When tetragonal KAuC₂ [P4/mmm] is calculated with DFT (r2SCAN), the mean Bader basin volume (K) is 22.2 Å³, the mean Bader basin volume (Au) is 38.2 Å³ and the mean Bader basin volume (C) is 16.0 Å³.

We ran r²SCAN+rVV10 on triclinic C₃₂H₂₂O₂ [P1̄] and found that its mean Bader basin volume (C) is 10.3 Å³, its mean Bader basin volume (H) is 6.3 Å³ and its mean Bader basin volume (O) is 18.3 Å³.

We ran DFT (r2SCAN) on PdPtSi [P-62m] and found that its mean Bader basin volume (Pd) is 15.4 Å³, its mean Bader basin volume (Pt) is 18.6 Å³ and its mean Bader basin volume (Si) is 9.2 Å³.

We ran r²SCAN+rVV10 on NaGaSiSe4 [Cmcm] and found that its mean Bader basin volume (Na) is 9.4 Å³, its mean Bader basin volume (Ga) is 14.6 Å³, its mean Bader basin volume (Si) is 8.4 Å³ and its mean Bader basin volume (Se) is 36.2 Å³.

We ran r²SCAN+rVV10 on tetragonal CsKEu₂Sb₂ [P4mm] and found that its mean Bader basin volume (Cs) is 44.7 Å³, its mean Bader basin volume (K) is 28.6 Å³, its mean Bader basin volume (Eu) is 25.9 Å³ and its mean Bader basin volume (Sb) is 66.1 Å³.

We ran DFT (r2SCAN) on hexagonal Ba₆Nd₂Ti₄O₁₇ [P6₃/mmc] and found that its mean Bader basin volume (Ba) is 24.3 Å³, its mean Bader basin volume (Nd) is 16.0 Å³, its mean Bader basin volume (Ti) is 7.5 Å³ and its mean Bader basin volume (O) is 15.5 Å³.

When orthorhombic BaHf₄N₆ [Cmcm] is calculated with DFT (r2SCAN), the mean Bader basin volume (Ba) is 20.6 Å³, the mean Bader basin volume (Hf) is 10.9 Å³ and the mean Bader basin volume (N) is 14.1 Å³.

When monoclinic La₈CoNiPt₂ [P2/m] is calculated with DFT (r2SCAN), the mean Bader basin volume (La) is 30.0 Å³, the mean Bader basin volume (Co) is 29.8 Å³, the mean Bader basin volume (Ni) is 32.0 Å³ and the mean Bader basin volume (Pt) is 39.2 Å³.

We ran r²SCAN+U on triclinic NiV₃O₈ [P1] and found that its mean Bader basin volume (Ni) is 8.7 Å³, its mean Bader basin volume (V) is 6.7 Å³ and its mean Bader basin volume (O) is 13.2 Å³.

When orthorhombic La₄IrSn₈ [Pmm2] is calculated with DFT (r2SCAN), the mean Bader basin volume (La) is 24.2 Å³, the mean Bader basin volume (Ir) is 26.0 Å³ and the mean Bader basin volume (Sn) is 31.1 Å³.

We ran DFT (r2SCAN) on double perovskite LiSm₂IrO₆ and found that its mean Bader basin volume (Li) is 2.9 Å³, its mean Bader basin volume (Sm) is 14.7 Å³, its mean Bader basin volume (Ir) is 10.9 Å³ and its mean Bader basin volume (O) is 12.4 Å³.

When Pb4Zr3TiO12 [I4mm] is calculated with DFT (r2SCAN), the mean Bader basin volume (Pb) is 21.1 Å³, the mean Bader basin volume (Zr) is 10.1 Å³, the mean Bader basin volume (Ti) is 7.2 Å³ and the mean Bader basin volume (O) is 13.5 Å³.

When cubic MoMnIrGe [F4̄3m] is calculated with DFT (r2SCAN), the mean Bader basin volume (Mo) is 14.5 Å³, the mean Bader basin volume (Mn) is 10.0 Å³, the mean Bader basin volume (Ir) is 18.8 Å³ and the mean Bader basin volume (Ge) is 12.9 Å³.

We ran DFT (r2SCAN) on orthorhombic In₃GeO₆ [Cmc2₁] and found that its mean Bader basin volume (In) is 13.5 Å³, its mean Bader basin volume (Ge) is 8.3 Å³ and its mean Bader basin volume (O) is 13.5 Å³.

We ran r²SCAN+rVV10 on C12H16Cl3N8Ru [C2/c] and found that its mean Bader basin volume (Ru) is 12.3 Å³, its mean Bader basin volume (C) is 10.3 Å³, its mean Bader basin volume (N) is 13.2 Å³, its mean Bader basin volume (H) is 5.2 Å³ and its mean Bader basin volume (Cl) is 32.8 Å³.

We ran DFT (r2SCAN) on monoclinic MgAg₈Ga₂ [C2/m] and found that its mean Bader basin volume (Mg) is 6.2 Å³, its mean Bader basin volume (Ag) is 18.8 Å³ and its mean Bader basin volume (Ga) is 15.5 Å³.

When monoclinic HfZr₅Pd₆ [C2/m] is calculated with DFT (r2SCAN), the mean Bader basin volume (Hf) is 13.0 Å³, the mean Bader basin volume (Zr) is 15.2 Å³ and the mean Bader basin volume (Pd) is 22.2 Å³.

When Ag2Pu2O7 [C2/m] is calculated with r²SCAN+U, the mean Bader basin volume (Ag) is 18.5 Å³, the mean Bader basin volume (Pu) is 14.2 Å³ and the mean Bader basin volume (O) is 13.3 Å³.

When TiV3Mo4 [P4/mmm] is calculated with DFT (r2SCAN), the mean Bader basin volume (Ti) is 9.9 Å³, the mean Bader basin volume (V) is 11.0 Å³ and the mean Bader basin volume (Mo) is 18.5 Å³.

When orthorhombic Pd₃Au₂Zn [Cmmm] is calculated with DFT (r2SCAN), the mean Bader basin volume (Pd) is 15.6 Å³, the mean Bader basin volume (Au) is 17.6 Å³ and the mean Bader basin volume (Zn) is 11.3 Å³.

We ran DFT (r2SCAN) on orthorhombic ZnMnHfS₄ [Imma] and found that its mean Bader basin volume (Zn) is 13.7 Å³, its mean Bader basin volume (Mn) is 11.2 Å³, its mean Bader basin volume (Hf) is 12.2 Å³ and its mean Bader basin volume (S) is 26.2 Å³.

We ran r²SCAN+U on tetragonal BaPrMn₂O₆ [P4/mmm] and found that its mean Bader basin volume (Ba) is 20.2 Å³, its mean Bader basin volume (Pr) is 16.1 Å³, its mean Bader basin volume (Mn) is 7.0 Å³ and its mean Bader basin volume (O) is 11.4 Å³.

We ran r²SCAN+rVV10 on rhombohedral IrTe₆Br₃ [R3̄c] and found that its mean Bader basin volume (Ir) is 19.9 Å³, its mean Bader basin volume (Te) is 30.5 Å³ and its mean Bader basin volume (Br) is 35.7 Å³.

We ran DFT (r2SCAN) on orthorhombic Li₄Br₃Cl [Pmn2₁] and found that its mean Bader basin volume (Li) is 3.8 Å³, its mean Bader basin volume (Br) is 45.1 Å³ and its mean Bader basin volume (Cl) is 38.9 Å³.

When monoclinic LiBrO₃ [P2₁] is calculated with r²SCAN+rVV10, the mean Bader basin volume (Li) is 3.1 Å³, the mean Bader basin volume (Br) is 16.0 Å³ and the mean Bader basin volume (O) is 18.0 Å³.

We ran DFT (r2SCAN) on orthorhombic La₃BO₃N₂ [Pnma] and found that its mean Bader basin volume (La) is 18.3 Å³, its mean Bader basin volume (B) is 2.2 Å³, its mean Bader basin volume (O) is 13.8 Å³ and its mean Bader basin volume (N) is 15.7 Å³.

When monoclinic PtTiSe₄ [P2/m] is calculated with r²SCAN+rVV10, the mean Bader basin volume (Pt) is 17.4 Å³, the mean Bader basin volume (Ti) is 9.6 Å³ and the mean Bader basin volume (Se) is 26.4 Å³.

When Sc5Ta [Amm2] is calculated with DFT (r2SCAN), the mean Bader basin volume (Sc) is 18.1 Å³ and the mean Bader basin volume (Ta) is 41.7 Å³.

When MgNiRh4Ga2 [P4/mmm] is calculated with DFT (r2SCAN), the mean Bader basin volume (Mg) is 4.8 Å³, the mean Bader basin volume (Ni) is 10.3 Å³, the mean Bader basin volume (Rh) is 17.3 Å³ and the mean Bader basin volume (Ga) is 11.5 Å³.

When Ti2Ni4GaAl [P-3m1] is calculated with DFT (r2SCAN), the mean Bader basin volume (Ti) is 10.0 Å³, the mean Bader basin volume (Ni) is 15.9 Å³, the mean Bader basin volume (Ga) is 13.9 Å³ and the mean Bader basin volume (Al) is 6.8 Å³.

We ran DFT (r2SCAN) on Sr2MgZn2 [P4/mbm] and found that its mean Bader basin volume (Sr) is 22.5 Å³, its mean Bader basin volume (Mg) is 29.7 Å³ and its mean Bader basin volume (Zn) is 36.9 Å³.

When orthorhombic Na₄Ba₃As₄ [Immm] is calculated with r²SCAN+rVV10, the mean Bader basin volume (Na) is 9.7 Å³, the mean Bader basin volume (Ba) is 30.1 Å³ and the mean Bader basin volume (As) is 43.5 Å³.